| Compound | Space group | Case | Functional | Remark | Result |
|---|---|---|---|---|---|
| bixbyite In<sub>2</sub>O<sub>3</sub> | Ia-3 | phosphorus interstitial defect (P<sub>i</sub>), in the q = +5 charge state | PBEsol (partly with r²SCAN force constants) + T-matrix | not checked against measurements; the defect's scattering is probably a little low; a charged defect's resonance can depend on the cell's size; rough, as an atom is too loosely held to be harmonic | lowest frequency of resonant phonon scattering, identified from phase shifts, sharp or broad 0.79 THz |
| glassy Ga<sub>2</sub>O<sub>3</sub> | - | Ga atom (bonded to 4 O; to 5 O without the defect; 2.51 Å from the defect) at an O vacancy (charge 0; the missing O was bonded to 3 Ga; nearest metals Ga at 1.4 Å, Ga at 1.7 Å, Ga at 2.5 Å, Ga at 3.3 Å and Ga at 3.4 Å) | r²SCAN | not checked against measurements; a learned potential made the glass; with the core hole its sign may differ | initial-state Ga 1s core-level shift (CLS) from the mean Ga binding energy in the defect-free film 0.49 eV; initial-state Ga 1s core-level binding energy shift relative to the same atom in the defect-free structure 0.07 eV |
| MgO | Fm-3m | Cr on Mg's site, neutral, 4 unpaired electrons, 1e20 defects/cm³ | PBEsol (partly with r²SCAN force constants) + T-matrix and Boltzmann transport | the same calculation in r2SCAN missed its lab check; leaves out scattering by the defect's spin or reorientation; sensitive to a small gap between the defect's levels | mode-averaged phonon scattering rate at 2 THz due solely to defect-induced mass disorder 0.15 ns⁻¹; mode-averaged phonon scattering rate at 3 THz due solely to defect-induced mass disorder 0.99 ns⁻¹; mode-averaged phonon scattering rate at 4 THz due solely to defect-induced mass disorder 4.9 ns⁻¹; mode-averaged phonon scattering rate at 6 THz due solely to defect-induced mass disorder 95 ns⁻¹; mode-averaged phonon scattering rate at 8 THz due solely to defect-induced mass disorder 37 ns⁻¹; mode-averaged phonon scattering rate at 12 THz due solely to defect-induced mass disorder 16 ns⁻¹ |
| wurtzite GaN | - | silver dopant on a gallium site (Ag<sub>Ga</sub>), charge +1, spin 3/2, about C3v symmetry, nucleus: Ga with 4 N at 1.93 to 1.96 Å, 3.24 Å from the atom with the most spin, mean of 3 alike | DD-PBE0 on HSE06 geometries | - | nuclear quadrupole coupling constant (NQCC) of gallium-69 11.5 MHz; site spin magnetisation (Voronoi-cell integration) 0.000 electrons |
| In-Zn-O in the amorphous phase (In:Zn at. ratio 1:1) | - | O atom (bonded to 2 In and 2 Zn; 3.14 Å from the defect) at an O vacancy (charge 0; the missing O was bonded to 2 In and 2 Zn; nearest metals Zn at 1.7 Å, In at 1.8 Å, In at 2.1 Å, Zn at 2.3 Å and Zn at 3.0 Å) | HSE06 on r²SCAN geometries | such values missed their lab check; a learned potential made the glass | ¹⁷O quadrupolar coupling constant C_Q 1.89 MHz |
| H<sub>3</sub>PO<sub>4</sub>-induced rupture of the Zn–O bond of Zn(OH)(H<sub>2</sub>O)<sub>2</sub>–OSn(OH)<sub>3</sub> in aqueous medium (cluster representing an oxide of In, Ga, Zn or Sn, like IGZO or ITO) | - | microsolvated by 3 extra waters, 1 mol/L etchant, metal binds the entering ligand first | ωB97M-V/C-PCM//B3LYP-D4 | this method missed its lab check; a structure keeps a stray imaginary mode; includes the metal's uptake of water; the metal may hold too few waters; forms with a further bridge, which can be much lower, were left out | ΔG‡(TS1) vs. separated reactants (Zn–O formation, 25 °C) -132.6 kJ mol⁻¹ |
| ordered Sc<sub>0.125</sub>Al<sub>0.875</sub>N | Cm | arsenic interstitial defect (As<sub>i</sub>), chemically ordered alloy | HSE06 | a lower state may be missing; not converged with the cell's size; this method missed its lab check on levels | full width at half maximum of the emission band at 300 K for hole capture at charge -1 0.54 eV |
| near-interface O_i at the GaN(0001)/HfO<sub>2</sub> interface | - | 3.3 Å into the GaN from interface 1, the Ga face, (0001), of GaN against HfO2, bonded to 4 Ga at charge +2, bonded to 2 Ga + 1 N at charge 0 | HSE06 | one site in one model; includes a wider rearrangement of the stack; the defect moves or rebonds away from this site; this method missed its lab check | thermodynamic charge transition level ε(+2/+1) referenced to the GaN valence band maximum 1.41 eV; (+2/+1) charge transition level below the CBM of GaN 1.80 eV; thermodynamic transition level ε(+2/+1) relative to the valence band maximum of amorphous HfO<sub>2</sub> 2.49 eV; separation between the amorphous HfO<sub>2</sub> conduction-band edge and the +2/+1 trap level, E<sub>C</sub> − E<sub>t</sub> 3.06 eV; thermodynamic charge transition level ε(+1/0) referenced to the GaN valence band maximum 1.46 eV; (+1/0) charge transition level below the CBM of GaN 1.75 eV |
| a 3-atom Cu cluster on Si(111), with one CH3 on each top Si atom | - | lowest form found, unreacted with the surface | PBEsol | the same calculation in r2SCAN+rVV10 missed its lab check; may include a change of the surface itself; an atom lies within the surface; the lowest form lies wholly beneath the top layer; a much lower form may have been missed; rests on an intact structure that is metastable against reacting with the surface; the flat form may be barely stable, or a saddle; the flat form isn't level | energy per atom above the bulk-metal reference 1.37 eV; cluster binding energy per atom with respect to atoms in vacuum (> 0 if bound) 2.70 eV |
| ZrO<sub>2</sub> (polar orthorhombic Pca2₁) doped with Nd on 6.25% of the cation sublattice and charge-balanced by vacancies on 1.56% of O sites | - | uniform switching with polar-spacer interchange, (111) film, ε<sub>biax</sub> = 0%, one quasirandom Zr<sub>30</sub>Nd<sub>2</sub>O<sub>63</sub> cell | r²SCAN+rVV10 | this method missed its lab check; real films switch at far lower fields | forward intrinsic coercive field (maximum-slope estimate from the switching path) 8.0 MV/cm; intrinsic E<sub>c</sub> from the steepest slope of the path (backward) 3.7 MV/cm |
| gaseous Zn(OMe)2 | - | name: dimethoxozinc | binary-encounter-Bethe (BEB) theory on G0W0 levels//ωB97X-D3(BJ) | not checked against measurements | electron-impact ionisation rate coefficient for Maxwellian electrons at kT = 2 eV 2.5e-16 m³/s; electron-impact ionisation rate coefficient for Maxwellian electrons at kT = 3 eV 2.1e-15 m³/s; electron-impact ionisation rate coefficient for Maxwellian electrons at kT = 5 eV 1.4e-14 m³/s; electron-impact ionisation rate coefficient for Maxwellian electrons at kT = 10 eV 7.6e-14 m³/s |
| solid V(C11H16N)2 (C11H16N has SMILES CN1CCC(c2ccc[cH-]2)CC1) | - | molecular crystal, space group P-1, 2 formula units per primitive cell | r²SCAN-D4//rev-vdW-DF2 | the same calculation in rev-vdW-DF2 missed its lab check on differences between like compounds | static-lattice sublimation energy 138.9 kJ mol⁻¹; estimated sublimation enthalpy ΔH<sub>sub</sub> at 298 K (static ΔE<sub>sub</sub> − 2RT) 133.9 kJ mol⁻¹; ΔE<sub>disp</sub> (D4 part of the static sublimation energy) 90.4 kJ mol⁻¹ |